First-principles data

Compound, System, Method, Remark, Result
"Si(100)-(2×1), with one H on each dimer atom", "etch step (*O)(*Si)(*SiH)SiH + HCl(g) → (*O)(*Si)SiHCl + *SiH2 (HCl breaking the Si-Si dimer bond; O inserted in one of its back bonds), 1.18 nm² cell", ωB97M-V//r²SCAN+rVV10, not checked against measurements, "pre-reaction adsorption energy, negative for a bound state -0.29 eV; product energy with respect to the separated reactants -1.38 eV"
single-silanol-terminated (101) surface of α-cristobalite SiO2 with a hydroxyl density of 4.9 nm⁻², "etch step (*O)3TiF + HF(g) → (*O)2TiF2···*OH (HF adding across the Ti-O back bond; Ti in place of the reacting Si atom), cell area 1.63 nm²", rev-vdW-DF2//r²SCAN+rVV10, not checked against measurements, pre-reaction adsorption energy (negative = favorable) -0.38 eV; energy of reaction (infinitely separated reactants to product) -0.44 eV; reaction energy from separated reactants to product at the most favorable site found -0.86 eV
otherwise H-terminated Si(001)-(2×1), "reaction Ga(CH3)3(g) → Ga(CH3)2* + CH3* (dissociative adsorption) at the two atoms of one dimer (bare Ge and bare Ge), 2.36 nm² supercell", r²SCAN+rVV10, not checked against measurements, "adsorption energy prior to reaction, negative for binding -0.69 eV; E_rxn (product vs. separated reactants) -2.31 eV"